{"compound": "BaSrMnO4", "space_group": "#107", "method": "DFT-PBEsol", "max. atomic spin moment ms [Bohr magnetons]": 2.382}
{"compound": "Cs2CuMnCl6", "space_group": "#139", "system": "(100)-oriented surface, 14.4 Å slab", "method": "HISS", "max. atomic spin moment ms [Bohr magnetons]": 4.549}
{"compound": "MoOCl3", "space_group": "P21/c", "method": "r²SCAN+rVV10", "max. atomic spin moment ms [Bohr magnetons]": 0.452}
{"compound": "SmRhO3", "space_group": "#62", "method": "HSE12", "max. atomic spin moment ms [Bohr magnetons]": 4.880}
{"compound": "manganous oxide", "space_group": "#189", "observed": "MnO (Fm-3m): ordered moment 4.79 μB (for Mn)", "method": "HSE03", "max. atomic spin moment ms [Bohr magnetons]": 4.476}
{"compound": "L12-ordered Fe3Pt", "system": "In at the Fe position, substituted fraction x = 1/24", "method": "HSE12", "max. atomic spin moment ms [Bohr magnetons]": 3.478}
{"compound": "BaMnS2O8", "space_group": "#150", "method": "BEEF-vdW", "max. atomic spin moment ms [Bohr magnetons]": 4.567}
{"compound": "delafossite LaCuO2", "system": "As at the Cu position, substituted fraction x = 1/8", "method": "DFT-r2SCAN", "remark": "doubtful: differences from other cells or methods may come from unequal k-meshes, smearings or other settings", "max. atomic spin moment ms [Bohr magnetons]": 0.444}
{"compound": "Ba2OsBiO6", "space_group": "#148", "system": "S at the O position, substituted fraction x = 1/18", "method": "DFT-r2SCAN", "remark": "not the ground state", "max. atomic spin moment ms [Bohr magnetons]": 1.609}
{"compound": "CsMnO6At", "space_group": "#149", "method": "DFT-PBEsol", "remark": "doubtful: the moment doesn't fit the electron count, so bands are partly filled on this k-mesh", "max. atomic spin moment ms [Bohr magnetons]": 2.417}
{"compound": "calcium pyrotantalate", "space_group": "#12", "system": "Mo at the Ta position, substituted fraction x = 1/6", "method": "DFT-r2SCAN", "remark": "doubtful: two programs disagree under PBEsol", "max. atomic spin moment ms [Bohr magnetons]": 0.511}
{"compound": "Y2MnZrS6", "space_group": "#146", "method": "N12", "max. atomic spin moment ms [Bohr magnetons]": 4.213}
{"compound": "CoAs2O6", "space_group": "P-31m", "system": "(10-11) surface, 9.1 Å film", "method": "r²SCAN+rVV10", "remark": "not the ground state", "max. atomic spin moment ms [Bohr magnetons]": 2.681}
{"compound": "corundum-type divanadium trioxide", "system": "(10-11)-oriented surface, 6.0 Å slab", "method": "r²SCAN+D3(BJ)", "max. atomic spin moment ms [Bohr magnetons]": 1.842}
{"compound": "Ba3VO6", "space_group": "#36", "system": "Cs at the Ba position (7-fold site), 16.7% Cs-doped", "method": "r²SCAN+D3(BJ)", "max. atomic spin moment ms [Bohr magnetons]": 0.711}
{"compound": "cesium hexachloroplutonate(IV)", "space_group": "#164", "method": "DFT-PBEsol", "max. atomic spin moment ms [Bohr magnetons]": 3.954}